Simulation summary

With r2SCAN, we obtain for Cu12As4S13 [I-43m] a density of 4.70 g/cm³, an energy above competing phases of 15 meV/atom, a cohesive energy of 3.62 eV/atom and a states at Fermi level of 0.60 per eV per atom. In experiments on Cu12As4S13 (I-43m), the density is 4.642 g/cm³ (tetrahedrite, 298 K, X-ray diffraction). With r²SCAN+U, we obtain for Mn$_{2}$HfSe$_{6}$ [P-3m1, No. 164] a density of 5.84 g/cm³, an energy above competing phases of 92 meV/atom and a states at Fermi level of 0.24 per eV per atom. Calculations on GeSb$_{2}$O$_{5}$ [Cmc2$_{1}$, No. 36] with HSE06 yield a calculated least direct gap of 3.64 eV, a calculated band gap with spin-orbit coupling of 3.63 eV, a density of 5.57 g/cm³ and an energy above competing phases of 64 meV/atom. Calculations on a (20-21)-oriented ErMgAu surface [P-62m, No. 189] with r2SCAN yield a surface energy of 1.17 J/m². Calculations on a (112)-oriented Sc$_{2}$Pd$_{2}$In surface [P4$_{2}$/mnm, No. 136] with r2SCAN yield a work function of 3.70 eV. Calculations on the (100) surface of Ca2TaMoO6 [P21/c] with r²SCAN+U yield a surface energy of 1.56 J/m². With r2SCAN, we obtain for RbPaO$_{3}$ [Pm-3m, No. 221] (remark: no self-trapped carrier was found) a hole self-trapping energy of 0.00 eV. Calculations on Ni$_{27}$GaSi$_{26}$ [Pm-3m, No. 221] with r2SCAN yield a shear modulus of 27 GPa and a Young's modulus of 78 GPa. Calculations on a (110)-oriented CuGeON surface [Pmc2$_{1}$, No. 26] with r²SCAN+rVV10 yield a work function of 5.67 eV. Calculations on a (001)-oriented ScZr$_{2}$N$_{2}$ surface [Immm, No. 71] with r2SCAN yield a surface energy of 2.04 J/m². Calculations on CdSb2O4 [P42/mbc] with r2SCAN yield a volume of 17.8 Å³ per atom. Calculations on a (212)-oriented FeIn$_{3}$ surface [P4$_{2}$/mnm, No. 136] with r²SCAN+rVV10 yield a surface energy of 0.95 J/m². With HSE06, we obtain for MgOsO$_{4}$ [Cmmm, No. 65] a calculated least direct gap of 1.71 eV and a calculated band gap with spin-orbit coupling of 1.81 eV. With r2SCAN, we obtain for a (010)-oriented NbMoO$_{4}$ surface [Cmmm, No. 65] an adsorption energy of whole H2 in r2SCAN of -0.40 eV. With r2SCAN, we obtain for a (211)-oriented Ti$_{2}$Al surface [I4/mcm, No. 140] a surface energy of 1.80 J/m². With r2SCAN, we obtain for MnBe15Sn16P32 [P-4] (remark: the magnetic order is undecided) a net magnetic moment of 0.08 μB per atom. Calculations on KBiO$_{2}$ [C2/c, No. 15] with HSE06 yield a calculated band gap of 2.87 eV. Calculations on AgMg$_{2}$GaS$_{4}$ [Pmn2$_{1}$, No. 31] with G₀W₀@r²SCAN (with r²SCAN's spin-orbit coupling added) yield a calculated least direct gap by G0W0 with spin-orbit coupling of 3.93 eV and a calculated excess of the least direct gap over the band gap by G0W0 with spin-orbit coupling of 0.00 eV. Calculations on Ti$_{6}$Nb$_{17}$WO$_{36}$ [P1, No. 1] with r²SCAN+U (remark: the magnetic order is undecided) yield a net magnetic moment of 0.02 μB per atom. Calculations on β-zirconium molybdate with G0W0 with the Bethe-Salpeter equation (from r²SCAN) yield an energy of the lowest direct exciton by G0W0 and the Bethe-Salpeter equation of 3.96 eV and a calculated binding energy of the exciton that the optical gap counts of 1.04 eV. With r2SCAN, we obtain for the (001) surface of Cu16NiFe7Sn8Se32 [Cm] (remark: may be polar) a surface energy of 0.63 J/m². With r²SCAN+rVV10, we obtain for a neutral tellurium vacancy (VTe) in MgCd$_{2}$ZnTe$_{4}$ [I-4, No. 82] a change of the net moment by a vacancy of 0.00 μB. With r²SCAN0, we obtain for Sn8Ge7MoF48 [Fmmm] a volume of 18.2 Å³ per atom. Calculations on a (11-20)-oriented BaMg$_{2}$P$_{2}$ surface [P-3m1, No. 164] (against: water) with HSE06, as a correction to r²SCAN+rVV10 yield an ionisation energy by HSE06 of 4.38 eV and an electron affinity by HSE06 of 2.59 eV. With r2SCAN, we obtain for a (110)-oriented HoIn surface [Pm-3m, No. 221] a surface energy of 0.96 J/m². Calculations on Ag$_{2}$InGaS$_{4}$ [I-4, No. 82] with r²SCAN+rVV10 yield an energy of the cheapest swap of two unlike atoms of 0.08 eV. Calculations on NaCeSe$_{2}$ [R-3m, No. 166] with r2SCAN (remark: the magnetic order is undecided) yield a net magnetic moment of 0.00 μB per atom. With r2SCAN, we obtain for a (321)-oriented Mg$_{3}$CdZn$_{12}$S$_{16}$ surface [I-43m, No. 217] a surface energy of 0.81 J/m². With r²SCAN+rVV10, we obtain for Li$_{2}$ZnSe$_{2}$ [P3m1, No. 156] a density of 4.19 g/cm³, an energy above competing phases of 34 meV/atom and a cohesive energy of 3.21 eV/atom. Calculations on Ba3V2O8 [R-3m] with r²SCAN, of the electrons alone, at long wavelengths yield a birefringence of 0.011 and a refractive index of 1.918. With r²SCAN+U, at the ground state's structure, we obtain for Sr$_{3}$(BO$_{3}$)As [P6$_{3}$/mmc, No. 194] an estimated depth of Eu²⁺'s 5d level below the conduction band of 0.23 eV. With HSE06+D3, we obtain for Ag$_{2}$MgGeTe$_{4}$ [I-42m, No. 121] a volume of 30.3 Å³ per atom.